TlGa4AlSb6 (space group P3m1, #156) was studied in HISS+SOC (remark: doubtful: so small a gap may close between the k-points), where its calculated band gap equals 0.05 eV.
TiIn3N4 (space group Pm, #6) was studied in HSE06 hybrid DFT, where its calculated band gap equals 0.00 eV.
Sr3SSe2 (space group P-3m1) was studied in HSE06 hybrid DFT, where its calculated band gap equals 3.14 eV.
LaAuOSe (space group P4/nmm, #129) was studied in DD-RSH-CAM, where its calculated band gap equals 1.61 eV.